DFT results

Within DFT-r2SCAN, MoRu in Cmmm, no. 65 is found to have a net magnetization of 0.00 μ_B/atom.
Within DFT-PBEsol, BaZn2O3 in Immm is found to have a bulk modulus K of 126 GPa.
B1 CaS was studied in r2SCAN+rVV10, where its modulus of elasticity in shear equals 44.5 GPa and its elastic modulus equals 108 GPa.
CsTmZnTe3 in Cmcm, no. 63 was studied in r2SCAN+rVV10, where its formation energy per atom equals -1.29 eV/atom.